## Au_ad on free-standing ML MoSi2N4
rev-vdW-DF2 results
remark: not checked against measurements
binding energy of the free neutral atom to the sheet (positive if bound): 0.43 eV

## free-standing 2H-MoSe2 monolayer with an adsorbed Sc atom
DFT-HSE06 results
remark: the same atoms are lower as another defect; not checked against measurements
binding energy of the free neutral atom to the sheet (positive if bound): 1.20 eV

## an adatom of B on free-standing monolayer 2H-MoTe2
rev-vdW-DF2 results
remark: the same atoms are lower as another defect; not checked against measurements
binding energy of the free neutral atom to the sheet (positive if bound): 2.77 eV

## Sb adatom on freestanding monolayer 1T-ZrS2
rev-vdW-DF2 results
remark: not checked against measurements
binding energy of the free neutral atom to the sheet (positive if bound): 1.14 eV

## Ni adatom adsorbed above the outer Se atomic plane of free-standing monolayer Janus 2H-WSSe
DFT-HSE06 results
remark: not checked against measurements
binding energy of the free neutral atom to the sheet (positive if bound): 1.24 eV

## Y adatom on freestanding monolayer 1T-PtSe2
rev-vdW-DF2 results
remark: depends on the cell's size; the same atoms are lower as another defect; not checked against measurements
binding energy of the free neutral atom to the sheet (positive if bound): 4.85 eV

## lone Pt adatom on free-standing Cairo-pentagonal monolayer PdSe2
DFT-HSE06 results
remark: the same atoms are lower as another defect; depends on the cell's size; not checked against measurements
binding energy of the free neutral atom to the sheet (positive if bound): 3.01 eV